Crystal, Space group, Functional, Hole mass (harmonic mean over directions) [m_e], Energy of mixing from In6NP4As and Ga6NP4As in the R3 structure [meV/atom]
InGa5NP4As, "R3, rhombohedral", r2SCAN meta-GGA, 0.241, 2.598